{"compound": "(0 0 1) KPtGa6 surface", "space_group": "P4/nbm", "system": "alternate slab termination", "method": "r2SCAN meta-GGA", "γ_surf [J/m^2]": 0.46}
{"compound": "(20-21) Zr3Ir3SiP2 surface", "space_group": "P-62m", "method": "DFT (PBEsol)", "γ_surf [J/m^2]": 2.02}
{"compound": "(1 1 -1) Ba16TiOsW6O40 surface", "space_group": "P1", "method": "r2SCAN meta-GGA", "γ_surf [J/m^2]": 0.57}
{"compound": "ScNi", "space_group": "Pm-3m", "system": "(111) surface, no spin", "method": "r2SCAN meta-GGA", "γ_surf [J/m^2]": 1.66}
{"compound": "(0 1 0) LiAl5Te8 surface", "space_group": "C2", "method": "r2SCAN+rVV10", "γ_surf [J/m^2]": 0.49}
{"compound": "(1 2 0) Zn2InSbN4 surface", "space_group": "Pmn2_1", "method": "r2SCAN+rVV10", "γ_surf [J/m^2]": 1.42}
{"compound": "(10-10) hexagonal YInO3 surface", "space_group": "P6_3cm", "method": "r2SCAN meta-GGA", "γ_surf [J/m^2]": 1.23}
{"compound": "half-Heusler ScPtSb", "space_group": "F-43m", "system": "(110) surface", "method": "r2SCAN meta-GGA", "γ_surf [J/m^2]": 1.35}
{"compound": "ZnCN2", "space_group": "I-4m2", "system": "(110) surface", "method": "r2SCAN meta-GGA", "γ_surf [J/m^2]": 0.71}
{"compound": "(1 0 0) Ti5Re3OsPd surface", "space_group": "P4/mmm", "method": "r2SCAN meta-GGA", "γ_surf [J/m^2]": 2.85}
{"compound": "(0 2 1) Ag24OS7Br8 surface", "space_group": "P-1", "method": "r2SCAN meta-GGA", "remark": "perhaps lowered by a distortion", "γ_surf [J/m^2]": 0.21}
{"compound": "(2 0 -1) Zn2Sn2AsP3 surface", "space_group": "C2", "method": "r2SCAN meta-GGA", "remark": "may be polar", "γ_surf [J/m^2]": 0.94}
{"compound": "(1 0 1) YB2C2 surface", "space_group": "P4/mbm", "method": "r2SCAN meta-GGA", "γ_surf [J/m^2]": 1.91}
{"compound": "(1 0 0) Ba3ScBi3 surface", "space_group": "Cmce", "method": "r2SCAN+rVV10", "γ_surf [J/m^2]": 0.42}
{"compound": "(1 0 0) Ba3SrAg8Si4S16 surface", "space_group": "P-42m", "method": "r2SCAN+rVV10", "γ_surf [J/m^2]": 0.51}
{"compound": "(1 0 0) ScAg3 surface", "space_group": "I4/mmm", "method": "r2SCAN meta-GGA", "γ_surf [J/m^2]": 1.22}
{"compound": "MnCoSi2", "space_group": "P21", "system": "(10-2) surface", "method": "r2SCAN meta-GGA", "γ_surf [J/m^2]": 1.83}
{"compound": "La2Zn2O2Te2Se", "space_group": "I-4m2", "system": "(116) surface", "method": "r2SCAN meta-GGA", "γ_surf [J/m^2]": 0.62}
{"compound": "(0 1 1) In3GaSe3 surface", "space_group": "Pnnm", "method": "r2SCAN meta-GGA", "γ_surf [J/m^2]": 0.31}
{"compound": "(10-10) ScWN3 surface", "space_group": "R3c", "method": "r2SCAN meta-GGA", "γ_surf [J/m^2]": 1.75}
{"compound": "(01-12) NiHf(BO3)2 surface", "space_group": "R-3", "method": "r2SCAN+U", "γ_surf [J/m^2]": 1.02}
{"compound": "(01-12) LuMg2SbO6 surface", "space_group": "R-3", "method": "r2SCAN meta-GGA", "γ_surf [J/m^2]": 1.52}
{"compound": "(11-20) Li4Zn3S5 surface", "space_group": "R3m", "method": "r2SCAN meta-GGA", "γ_surf [J/m^2]": 0.53}
{"compound": "(0 4 1) TiReN3 surface", "space_group": "Cmcm", "method": "r2SCAN meta-GGA", "γ_surf [J/m^2]": 1.49}
{"compound": "(1 0 0) Sc3RuBr4 surface", "space_group": "Pnma", "method": "r2SCAN+rVV10", "γ_surf [J/m^2]": 0.18}
{"compound": "NbMoTe3I", "space_group": "C2/m", "system": "(100) surface", "method": "r2SCAN+rVV10", "γ_surf [J/m^2]": 0.17}
{"compound": "(1 0 0) ordered inverse spinel MgGa2O4 surface", "space_group": "P4_122", "method": "r2SCAN meta-GGA", "γ_surf [J/m^2]": 1.70}
{"compound": "(3 3 -1) InAl2P3 surface", "space_group": "Cc", "method": "r2SCAN meta-GGA", "γ_surf [J/m^2]": 0.93}
{"compound": "(0 0 1) HfNbSi surface", "space_group": "I4/mmm", "method": "r2SCAN meta-GGA", "γ_surf [J/m^2]": 2.10}
{"compound": "MgSi2O5", "space_group": "P2/c", "system": "(010) surface", "method": "r2SCAN meta-GGA", "γ_surf [J/m^2]": 0.80}
{"compound": "Ac2Te3O12", "space_group": "C2/c", "system": "(010) surface", "method": "r2SCAN meta-GGA", "γ_surf [J/m^2]": 0.51}
{"compound": "(0 6 1) Sc5Ir4Ga surface", "space_group": "Cmmm", "method": "r2SCAN meta-GGA", "γ_surf [J/m^2]": 1.91}